First-principles data

compound; case; functional; remark; result
MgF2(110); top Mg atom (originally bonded to 5 F), lateral cell area of 1.58 nm²; r2SCAN+rVV10; -; "q_Bader(Mg) 1.80 e; shortest bond length between the Mg atom and the surface 1.91 Å"
gaseous Si(NMe2)2(OiPr)⁺; singlet, cation of: bis(dimethylamido)(isopropoxo)silicon; ωB97X-D3(BJ); -; "Hirshfeld charge on Si 0.67 e; Hirshfeld charge on each NMe2 ligand 0.14 e; Hirshfeld charge q(OiPr) 0.05 e"
a-InGaZnO (In:Ga:Zn = 5:1:6); "Zn atom (with a share of the trapped electrons; neighbours O at 1.91, 2.12 and 2.13 Å; nearest metal Zn at 2.39 Å; 4.11 Å from the defect) at interstitial H (charge -1; as a hydroxyl; nearest metals Zn at 2.3 Å, Zn at 2.4 Å, Zn at 2.8 Å, Zn at 2.8 Å and In at 2.8 Å)"; HSE06 ΔSCF on r2SCAN geometries; "not checked against measurements; a learned potential made the glass; it may ionize in a larger cell; metals trap two of the electrons, and in HSE06 such forms are almost never as stable as charge +1; includes a lasting rearrangement of the glass; without the cell's charged background, about 0.2 eV higher per unit of positive charge"; Zn 2p binding energy relative to the average for zinc in the defect-free film 0.33 eV
a-Al2O3 (7.2 OH/nm²); "reaction MoF6 → MoF5* + F* at a full inhibitor layer of ethanol (bound by EtOH + OH* → C2H5O* + H2O; 5.4 per nm²), less one molecule per cell,, surface cell area 1.11 nm², p = 10 Pa"; transition-state theory on HSE06-D3(BJ)//r2SCAN+rVV10; "not checked against measurements; one patch of a glass that a learned potential made; the slab has a lower form; with estimated vibrations"; log10 of the first-order rate constant for reaction of the adsorbed species, in s⁻¹, at 400 °C 2.2